Crystal & Space group & Functional & Result & measured \\
\hline
Fe6 Ga3 Ge2 Mn3 & Cmcm, #63 & DFT-r2SCAN & density 7.46 g/cm³; energy above competing phases 108 meV/atom; cohesive energy 3.90 eV/atom; states at Fermi level 0.46 per eV per atom & - \\
Ni3 Pd2 Sb6 & P-3m1, #164 & DFT-r2SCAN & density 8.69 g/cm³; cohesive energy 3.68 eV/atom; states at Fermi level 0.418 per eV per atom & - \\
La1 Ni4 Th1 & F-43m, #216 & DFT-r2SCAN & density 10.39 g/cm³; energy above competing phases 75 meV/atom; cohesive energy 5.02 eV/atom; states at Fermi level 0.52 per eV per atom & - \\
Bi1 S2 Te1 Tl3 & P212121, #19 & r2SCAN+rVV10 & density 7.94 g/cm³; energy above competing phases 73 meV/atom; cohesive energy 2.98 eV/atom & - \\
Cs1 Pt2 Zn1 & Cmmm, #65 & DFT-PBE & density 8.36 g/cm³; energy above competing phases 16 meV/atom; cohesive energy 3.51 eV/atom; states at Fermi level 0.71 per eV per atom & - \\
ordered BaGe0.5Si0.5 & Pmmn, #59 & DFT-PBE & density 4.78 g/cm³; energy above competing phases 8 meV/atom; cohesive energy 3.54 eV/atom; states at Fermi level 0.31 per eV per atom & - \\
La2 Ni2 Zn1 & C2/c, #15 & DFT-r2SCAN & density 7.51 g/cm³; energy above competing phases -2 meV/atom; cohesive energy 4.05 eV/atom; states at Fermi level 0.66 per eV per atom & - \\
Al1 F6 Tl1 & R-3, #148 & optB86b-vdW & density 5.64 g/cm³; energy above competing phases 23 meV/atom & - \\
O6 Te1 U1 & R-3, #148 & DFT-r2SCAN & density 6.60 g/cm³; energy above competing phases -21 meV/atom; cohesive energy 5.19 eV/atom & - \\
Tl2AlF5 & P4/mmm & DFT-r2SCAN & density 6.06 g/cm³; energy above competing phases 12 meV/atom; cohesive energy 4.44 eV/atom & - \\
BiRhO3 & R-3 & DFT-r2SCAN & density 7.86 g/cm³; energy above competing phases 76 meV/atom; cohesive energy 4.27 eV/atom & - \\
Be4 Ga1 Sb1 Te4 & Imm2, #44 & r2SCAN+rVV10 & density 5.19 g/cm³; energy above competing phases 44 meV/atom; cohesive energy 3.50 eV/atom & - \\
Se2 Zr1 & P63/mmc, #194 & optB86b-vdW & density 5.00 g/cm³ & Se2 Zr1 (P-3m1): density = 5.47 g/cm³ \\
Be1 Ga2 La1 Ru2 & P4/mmm, #123 & DFT-r2SCAN & density 7.88 g/cm³; energy above competing phases 43 meV/atom; cohesive energy 4.84 eV/atom; states at Fermi level 0.40 per eV per atom & - \\
N2 Sc1 Zr1 & R-3m, #166 & DFT-HSE06 & density 5.89 g/cm³ & - \\
δ-BiB3O6 & - & DFT-r2SCAN & density 6.34 g/cm³; energy above competing phases -18 meV/atom; cohesive energy 6.10 eV/atom & BiB3O6 (C2): density = 5.01 g/cm³ \\
beta-K2SO4-type Cs2ZnCl4 & - & DFT-r2SCAN & density 3.34 g/cm³; energy above competing phases -24 meV/atom; cohesive energy 3.13 eV/atom & density = 3.329 g/cm³ (pycnometry) \\
Ir2 Si2 Zr1 & Pbcm, #57 & DFT-r2SCAN & density 11.69 g/cm³; energy above competing phases 93 meV/atom; cohesive energy 6.78 eV/atom; states at Fermi level 0.40 per eV per atom & - \\
Ag3SBr & R-3c & DFT-r2SCAN & density 6.39 g/cm³; energy above competing phases 36 meV/atom; cohesive energy 2.79 eV/atom & - \\
Br6 Cd1 Rb2 & P21/c, #14 & r2SCAN+rVV10 & density 4.13 g/cm³; cohesive energy 2.57 eV/atom & - \\
rock-salt YSb & Fm-3m & DFT-PBE & density 5.86 g/cm³; energy above competing phases -227 meV/atom; cohesive energy 4.62 eV/atom; states at Fermi level 0.14 per eV per atom & density = 5.97 g/cm³ (cubic), cohesive energy = 911 kJ/mol (heats of formation) \\
Li4 Pt3 & P6/mmm, #191 & DFT-PBE & density 9.23 g/cm³; energy above competing phases 79 meV/atom; cohesive energy 3.80 eV/atom; states at Fermi level 0.30 per eV per atom & - \\
As4 Co4 Nb3 & Cmm2, #35 & DFT-r2SCAN & density 7.61 g/cm³; energy above competing phases 54 meV/atom; cohesive energy 4.93 eV/atom & - \\
Ge1 Te1 Th1 & P4/nmm, #129 & DFT-r2SCAN & density 8.67 g/cm³; cohesive energy 5.13 eV/atom; states at Fermi level 0.209 per eV per atom & Ge1 Te1 Th1 (tetragonal): density = 8.97 g/cm³ (powder, X-ray density) \\
Sc1 Te2 Tl1 & R-3m, #166 & r2SCAN+rVV10 & density 6.73 g/cm³; energy above competing phases -57 meV/atom; cohesive energy 3.97 eV/atom & - \\
Pt1 Tl2 & Fm-3m, #225 & r2SCAN+rVV10 & density 13.91 g/cm³; energy above competing phases 19 meV/atom; cohesive energy 3.72 eV/atom; states at Fermi level 0.35 per eV per atom & - \\
Ir3 Pt1 & Pm-3m, #221 & DFT-r2SCAN & density 22.15 g/cm³; cohesive energy 6.66 eV/atom; states at Fermi level 1.319 per eV per atom & - \\
Al4 Ca1 Ni1 Si2 & P-3m1, #164 & DFT-r2SCAN & density 2.90 g/cm³; cohesive energy 4.18 eV/atom; states at Fermi level 0.303 per eV per atom & - \\
LaThMg4 & F-43m & DFT-r2SCAN & density 4.78 g/cm³; energy above competing phases 54 meV/atom; cohesive energy 2.84 eV/atom; states at Fermi level 1.06 per eV per atom & - \\
Ag2 Be1 Cl4 & Fd-3m, #227 & DFT-r2SCAN & density 4.19 g/cm³; energy above competing phases 43 meV/atom; cohesive energy 3.14 eV/atom & - \\
Ba1 Pt1 Sr1 & F-43m, #216 & DFT-r2SCAN & density 6.51 g/cm³; energy above competing phases 43 meV/atom; cohesive energy 3.85 eV/atom; states at Fermi level 0.31 per eV per atom & - \\
Ca3 O5 Si1 & P4/ncc, #130 & DFT-r2SCAN & density 3.19 g/cm³; energy above competing phases 17 meV/atom; cohesive energy 6.08 eV/atom & Ca3 O5 Si1 (phase not stated): density = 3.13 g/cm³ \\